Q: What does DFT (PBEsol) give for orthorhombic SnKH (space group Ama2)?
A: The lowest zone-centre optic mode frequency (negative when imaginary) is 42.10 cm⁻¹.

Task: estimate the r2SCAN meta-GGA result for Zr3NiO (space group Cmcm).
Answer: lowest zone-centre optic mode frequency (negative when imaginary) 88.75 cm⁻¹

Task: estimate the HSE06+D3 result for monoclinic GaCl$_2$Br (space group C2/m).
Answer: lowest zone-centre optic mode frequency (negative when imaginary) 30.60 cm⁻¹

Task: estimate the r2SCAN meta-GGA result for rhombohedral ordered Mg$_{0.4}$Cd$_{0.4}$Hg$_{0.2}$Te (space group R3m) (at 3 GPa).
Answer: lowest zone-centre optic mode frequency (negative when imaginary) 15.70 cm⁻¹

Task: estimate the HSE12s result for rhombohedral Ga$_2$CuLa (space group R$\bar{3}$m).
Answer: lowest zone-centre optic mode frequency (negative when imaginary) 89.23 cm⁻¹

Q: What does r2SCAN meta-GGA give for Ni6In5Sn (space group R32) (+1.5% shear strain between [0001] and [1-100])?
A: The lowest zone-centre optic mode frequency (negative when imaginary) is 65.54 cm⁻¹.

Task: estimate the DFT (PBEsol) result for orthorhombic Ga$_2$MgPdLa (space group F222) (remark: doubtful: it relaxed to a cell whose proportions differ from the given one's by over 8%).
Answer: lowest zone-centre optic mode frequency (negative when imaginary) 86.04 cm⁻¹

Q: What does DFT (PBEsol) give for orthorhombic Sc$_3$As$_2$S (space group Immm) (at 5 GPa)?
A: The lowest zone-centre optic mode frequency (negative when imaginary) is 110.6 cm⁻¹.

Q: What does r2SCAN meta-GGA give for orthorhombic VHf$_2$Si$_2$Ge (space group Cmmm)?
A: The lowest zone-centre optic mode frequency (negative when imaginary) is -44.68 cm⁻¹.

Q: What does PET-OMat-S (machine-learned potential) give for trigonal Bi$_2$ErLi$_3$ (space group P$\bar{3}$m1)?
A: The lowest zone-centre optic mode frequency (negative when imaginary) is 64.77 cm⁻¹.

Q: What does HSE06 hybrid DFT give for rhombohedral Al$_3$CuTi$_2$ (space group R$\bar{3}$m) (+2.25% biaxial strain in the (11-20) plane, other dimensions held)?
A: The lowest zone-centre optic mode frequency (negative when imaginary) is 110.6 cm⁻¹.

Task: estimate the HSE06 hybrid DFT result for cubic V$_2$Ti (space group Fd$\bar{3}$m).
Answer: lowest zone-centre optic mode frequency (negative when imaginary) -212.4 cm⁻¹

Task: estimate the HSE06 hybrid DFT result for rhombohedral Ga$_2$In$_5$P$_5$As$_2$ (space group R3m) (+0.75% biaxial strain in the (0001) plane).
Answer: lowest zone-centre optic mode frequency (negative when imaginary) 31.98 cm⁻¹

Task: estimate the DFT (PBEsol) result for trigonal Mo$_4$NbW (space group P$\bar{3}$m1).
Answer: lowest zone-centre optic mode frequency (negative when imaginary) 166.3 cm⁻¹

Q: What does vdW-DF-cx give for cubic BaNaRb$_2$F$_6$ (space group Fm$\bar{3}$m)?
A: The lowest zone-centre optic mode frequency (negative when imaginary) is -86.30 cm⁻¹.

Q: What does SevenNet-0 (machine-learned potential) give for hexagonal Ni$_3$SrSi$_2$ (space group P6/mmm)?
A: The lowest zone-centre optic mode frequency (negative when imaginary) is 40.25 cm⁻¹.